DFT results

Q: What does r2SCAN meta-GGA give for an O atom (bonded to 1 In, 2 Ga and 1 Zn; 2.64 Å from the defect) at an O vacancy with one H 3.4 Å away (charge -1; as H on metal; the missing O was bonded to 2 Ga and 2 Zn; the metals nearest to the vacant site are Zn at 1.3 Å, Zn at 1.6 Å, Ga at 2.3 Å, In at 2.8 Å and Ga at 3.2 Å) in non-crystalline InGaZnO4 formed by cooling at 3 kelvin per picosecond (remark: such values missed their lab check; a learned potential made the glass; it may ionize in a larger cell; metals trap two of the electrons, and in HSE06 such forms are almost never as stable as charge +1)?
A: The quadrupole coupling C_Q of ¹⁷O is 3.58 MHz and the field-gradient asymmetry η is 0.61.